At the HSE06 level, the Fe2Mo(10-10) surface (No. 194) (4.0 Å thin film) shows a magnetic moment of 2.00 μB per atom.
At the r2SCAN level, a neutral germanium-site vacancy (6-fold site) in Ni6HfGe4 (No. 187) (33-atom simulation cell, with respect to the elemental phases) shows a formation energy E_f of 2.03 eV.
According to r2SCAN, the Na5BrI4(110) surface (No. 139) (12.7 Å thin film) has an electron affinity χ of 1.74 eV.
At the HSE12s level, the Pd2In(001) surface (No. 62) (12.4 Å thin film) (remark: doubtful: it includes the strain energy of another functional's geometry) shows a γ_surf of 1.25 J m⁻².
According to r2SCAN, InAu7Ge2 (No. 139) has a lowest ω_opt(Γ) (< 0 if imaginary) of 20.88 cm-1.
At the r2SCAN level, BaSr2SnO (No. 123) (remark: doubtful: two programs disagree under PBEsol) shows a length of lattice vector c of 5.361 Å and a mean interatomic distance between barium and its 2 nearest neighbouring atoms of 2.681 Å.
According to r²SCAN+SOC, a substitutional selenium impurity at the nitrogen site (site 6 of 6) in HfZr4NbN6 (No. 156) (1 in every 18 substituted) has an electronic density of states near the Fermi level (within about 0.4 eV) of 0.327 states/eV per atom.
According to r2SCAN, a neutral Al vacancy in HfTaAl4 (F-43m) (24-atom cell, from the pure elements) has a formation energy E_f of 0.56 eV.
At the r²SCAN+SOC level, Nb12Al13Co (No. 1) (dopant pair: middle) (remark: doubtful: it includes the strain energy of another functional's geometry) shows a defect–defect interaction energy (negative if attractive) of 0.270 eV.
At the PBEsol level, HfTa2MoC4 (No. 119) shows a formation enthalpy of -0.58 eV atom⁻¹.
At the LDA level, the Rh3Cu(11-20) surface (No. 187) (8.0 Å thin film) shows an electronic density of states near the Fermi level (within about 0.2 eV) of 1.478 states/eV per atom.
At the HISS level, a (100) film of RuIn3 (about 10 Å thick, with Tl for the outermost In) (remark: doubtful: this k-mesh is coarse for a metal) shows a work function φ of 4.09 eV.